Calculated properties

crystal & space group & case & method & result \\
\hline
CaBr$_2$ & Fm$\bar{3}$m & - & DFT-PBEsol & softest optical mode frequency at q = 0 (negative if unstable) 120.8 cm⁻¹ \\
RbMgTlF$_4$ & I4mm & on the lattice of KMgTlF4 & DFT-HSE06 & computed electronic band gap 5.26 eV \\
HfNbP & P$\bar{6}$2m & - & DFT-HSE06 & density of states N(E) averaged over approximately E$_F$ ± 0.2 eV 0.785 states/eV per atom \\
CsAuZnTe$_2$ & Cmme & - & DFT-PBEsol & static ε$_r$ 12.7 \\
HfTiSi & P4/nmm & +1.6% uniaxial strain along [110] & DFT-PBEsol & computed electronic band gap 0.00 eV \\
K$_2$Ta$_2$SeS$_3$ & P3m1 & - & DFT-PBEsol & elastic-constant Debye temperature T$_D$ 341.3 K \\
Sc$_3$Ni$_2$Zn & P4/mmm & - & DFT-HSE06 & enthalpy of formation -0.47 eV atom⁻¹ \\
ZnPtSn & F$\bar{4}$3m & - & DFT (LDA) & enthalpy of formation -0.47 eV atom⁻¹ \\